{"formula": "HfZrO4 (HZO)", "sg": "Pc", "case": "complex formed by an oxygen self-interstitial and an oxygen self-interstitial, polar orthorhombic phase, Hf and Zr in alternate (001) planes, charge +1, spin 1/2, about C1 symmetry, nucleus: Zr with 7 O at 2.04 to 2.25 Å, 2.18 Å from the atom with the most spin", "xc": "PBEsol on HSE06 geometries", "remark": "this charge is never the stable one; the isotropic part lacks core polarization", "b(⁹¹Zr) (axial hf coupling, A∥ = a + 2b) [MHz]": -0.53}
{"formula": "monoclinic ZrO2", "sg": "P21/c", "case": "Fe on Zr's site, charge +2, spin 3, about C1 symmetry, nucleus: Zr with 7 O at 2.04 to 2.28 Å, 3.13 Å from the atom with the most spin", "xc": "DFT-HSE06", "remark": "hardly checked against measurements for such a metal; the isotropic part lacks core polarization", "b(⁹¹Zr) (axial hf coupling, A∥ = a + 2b) [MHz]": -0.46}